[r2SCAN+rVV10] RbHoS2 (R-3m): electron mass m* in the basal (ab) plane = 0.48 m₀, electron effective mass along c = 0.66 m₀
[r2SCAN+rVV10] NaNdSe₂ (sodium neodymium selenide) (#166): electron mass m* in the basal (ab) plane = 0.44 m₀, electron effective mass along c = 0.61 m₀
[r2SCAN+rVV10] C₃H₁₀Br₃HgN (#14): electron m* (∥ b) = 0.44 m₀, electron effective mass along an axis tilted 16 degrees from [101] = 0.85 m₀, electron effective mass along an axis tilted 12 degrees from [10−1] = 1.9 m₀
[r2SCAN+rVV10] YScSe₃ (yttrium scandium selenide) (#146): electron mass m* in the basal (ab) plane = 1.1 m₀, electron effective mass along c = 4.5 m₀
[r2SCAN+rVV10] TlCu₂TcCl₈ (thallium copper technetium chloride) (#2): electron effective mass at 15° from the b axis = 4.6 m₀, electron effective mass along an axis tilted 20 degrees from [01−1] = 8.3 m₀, electron effective mass m* along a direction tilted 14° from the reciprocal axis a* = 12 m₀
[r2SCAN] NaBa3NbO6 (R-3c): electron mass m* in the basal (ab) plane = 1.6 m₀, electron effective mass along c = 0.74 m₀
[r2SCAN+rVV10] Y2OBr3 (C2/m): electron effective mass along a = 0.93 m₀, electron m* (∥ b) = 1.1 m₀, out-of-plane (⊥ ab) electron effective mass m* = 11 m₀
[r2SCAN] K₃Li₂CuF₈ (potassium lithium copper fluoride) (#164): electron mass m* in the basal (ab) plane = 15 m₀
[r2SCAN] Na2ZrSeS2 (C2/m): electron m* at 2° relative to the a axis = 0.61 m₀, me* at 2° from the ab-plane normal = 1.6 m₀, electron m* (∥ b) = 2.5 m₀
[r2SCAN] Ag₂CdZnF₈ (silver cadmium zinc fluoride) (#2): effective electron mass at 23° to the b* axis = 3.0 m₀, electron effective mass along an axis tilted 11 degrees from [10−1] = 6.1 m₀, electron effective mass along an axis tilted 21 degrees from [111] = 16 m₀
[r2SCAN+rVV10] Cs₂Li₂PaS₄ (cesium lithium protactinium sulfide) (#12): electron effective mass along a direction 2° from [001] = 2.0 m₀, electron m* (∥ b) = 5.9 m₀, electron effective mass m* along a direction tilted 2° from the reciprocal axis a* = 40 m₀
[r2SCAN] AuScS₂ (gold scandium sulfide) (#160): electron mass m* in the basal (ab) plane = 0.48 m₀, electron effective mass along c = 0.46 m₀
[r2SCAN+U] CoCr(PO₄)₂ (#11): electron effective mass m* along a direction tilted 12° from the reciprocal axis a* = 8.4 m₀, electron m* (∥ b) = 20 m₀, electron effective mass along a direction 12° from [001] = 29 m₀
[r2SCAN+U+rVV10] Sr2MnBr6 (P21/c): electron m* (∥ b) = 2.8 m₀, electron effective mass along a = 3.8 m₀, out-of-plane (⊥ ab) electron effective mass m* = 26 m₀
[r2SCAN+rVV10] CsCeAuTe₃ (cesium cerium gold telluride) (#63): electron effective mass along a = 15 m₀
[r2SCAN] RbAu₂F₇ (rubidium gold fluoride) (#15): electron effective mass m* along a direction tilted 17° from the reciprocal axis a* = 1.1 m₀, electron effective mass along a direction 17° from [001] = 24 m₀
[r2SCAN+U] BaCoTaO₅ (barium cobalt tantalum oxide) (#15): electron effective mass along an axis tilted 15 degrees from [10−1] = 15 m₀, electron m* (∥ b) = 21 m₀, electron effective mass along an axis tilted 10 degrees from [101] = 32 m₀
[r2SCAN] Na₅AuP₂ (sodium gold phosphide) (#194): electron mass m* in the basal (ab) plane = 0.55 m₀, electron effective mass along c = 0.31 m₀
[r2SCAN+rVV10] RbPaOBr₄ (#12): electron m* (∥ b) = 12 m₀
[r2SCAN] La₃Re₂O₉ (lanthanum rhenium oxide) (#2): electron m* at 3° relative to the a axis = 1.5 m₀, effective electron mass at 11° to the b* axis = 9.2 m₀, me* at 3° from the ab-plane normal = 25 m₀
[r2SCAN] NdPaO₄ (neodymium protactinium oxide) (#166): electron mass m* in the basal (ab) plane = 2.9 m₀, electron effective mass along c = 4.4 m₀
[r2SCAN+rVV10] C₂₀H₂₆N₄NiO₈ (#2): electron effective mass along an axis tilted 5 degrees from [110] = 2.7 m₀, electron effective mass along an axis tilted 10 degrees from [1−10] = 22 m₀
[r2SCAN] Y₂NpN₄ (yttrium neptunium nitride) (#55): electron effective mass along c = 0.87 m₀, electron effective mass along a = 0.91 m₀, electron m* (∥ b) = 9.1 m₀
[r2SCAN+rVV10] RbHgSe (rubidium mercury selenide) (#25): electron m* (∥ b) = 0.25 m₀, electron effective mass along c = 0.95 m₀, electron effective mass along a = 1.3 m₀
[r2SCAN+U+rVV10] Tl3Mn2Br2Cl5 (I4/mmm): electron mass m* in the basal (ab) plane = 0.39 m₀, electron effective mass along c = 9.7 m₀
[r2SCAN] SrCu2O3 (Cmmm): electron m* (∥ b) = 1.8 m₀, electron effective mass along a = 2.6 m₀, electron effective mass along c = 24 m₀
[r2SCAN+rVV10] FrBrCl₂ (#166): electron mass m* in the basal (ab) plane = 9.5 m₀, electron effective mass along c = 0.36 m₀
[r2SCAN+rVV10] BaAgP (I41md): electron mass m* in the basal (ab) plane = 0.14 m₀, electron effective mass along c = 0.12 m₀
[r2SCAN] tondiite (Cu₃Mg(OH)₆Cl₂): electron mass m* in the basal (ab) plane = 35 m₀
[r2SCAN+rVV10] C13H8N2OTe (C2): electron m* (∥ b) = 1.6 m₀, electron effective mass along a = 2.4 m₀
[r2SCAN+rVV10] K₂NbBr₄F₂ (#12): electron m* (∥ b) = 6.5 m₀, electron effective mass along a = 11 m₀
[r2SCAN+U] RbUCl₆ (rubidium uranium chloride) (#166): electron mass m* in the basal (ab) plane = 8.3 m₀, electron effective mass along c = 3.8 m₀